First-principles data

Calculations on SnIn3 (space group Immm) with DFT (r2SCAN) yield a L* value of 95, an a* (CIELAB colour) of 0.00, a CIELAB b* (+ yellow, − blue) of -1 and a metric chroma C*ab of 1.